First-principles data

Calculations on CoTe [P63/mmc] with r²SCAN+rVV10 yield a density ρ of 8.45 g/cm³, a decomposition energy ΔEd (compound minus competing phases) of 83 meV atom⁻¹, an E_coh of 3.81 eV atom⁻¹ and a N(EF) of 0.31 per eV per atom. In the lab, CoTe (P63/mmc) shows a density of 8.8 g/cm³ (hexagonal, 298 K).

With r2SCAN meta-GGA, we obtain for 2H-CuAlO2 [P63/mmc] a density ρ of 5.14 g/cm³, a decomposition energy ΔEd (compound minus competing phases) of -27 meV atom⁻¹ and an E_coh of 5.58 eV atom⁻¹. Measurements on CuAlO2 (rhombohedral, R-3m) find a density of 5.104 g/cm³ (X-ray).

With r²SCAN+rVV10, we obtain for cubic SnH6S2Cl6 [No. 198] a density ρ of 2.50 g/cm³, a decomposition energy ΔEd (compound minus competing phases) of -37 meV atom⁻¹ and an E_coh of 2.76 eV atom⁻¹.

With r2SCAN meta-GGA, we obtain for tetragonal ordered Sn0.25Ge0.5Si0.25 [No. 115] a density ρ of 4.90 g/cm³, a decomposition energy ΔEd (compound minus competing phases) of 71 meV atom⁻¹ and an E_coh of 3.85 eV atom⁻¹.